Simulation summary

[r2SCAN] TaBe2 (Fd-3m, No. 227): CIE 1976 lightness = 76, a* (CIELAB colour) = 9, b* coordinate in CIELAB colour space = 2, chroma C* = 9